* NOF [Pnma], (011) surface: r2SCAN+rVV10 surface energy per unit area 0.16 J/m²
* TiV2(01-11) [P-3m1]: r2SCAN+rVV10 surface energy per unit area 2.35 J/m²
* LiCuF4(111) [I4/mcm]: DFT-r2SCAN surface energy per unit area 0.29 J/m²
* TaReP2(10-12) [P-6m2]: DFT-r2SCAN surface energy per unit area 1.62 J/m²
* HgZn10Tl(110) [I4_1/amd]: DFT-PBEsol surface energy per unit area 0.71 J/m²
* CaBeSi(0001) [P6_3/mmc]: DFT-r2SCAN surface energy per unit area 1.26 J/m²
* Sn3W2O9(11-20) [P6_3/m]: DFT-r2SCAN surface energy per unit area 0.34 J/m²
* Pt3Pb2Sb [Cmcm], (310) surface: DFT-r2SCAN surface energy per unit area 0.67 J/m²